Q: What does transition-state theory on HSE06-D3(BJ)//r²SCAN+rVV10 (no better than guessing on published processes) give for the initial uptake of tetraisopropoxohafnium with no inhibitor on Si(100)-(2×1), with one H on each dimer atom versus amorphous SiO2 with 4.1 OH per nm² (precursor at 10 Pa) (remark: r2SCAN+rVV10 missed its lab check on sticking probabilities; first steps on ideal surfaces, not a film's selectivity; one patch of a glass that a learned potential made; the slab has a lower form; this approach missed its lab check on selectivity)?
A: The log10 of the uptake rate on H-terminated Si over that on SiO2 (150 °C) is -9.2, the log10 of the uptake rate on H-terminated Si over that on SiO2 (250 °C) is -8.8 and the log10 of the uptake rate on H-terminated Si over that on SiO2 (350 °C) is -8.4.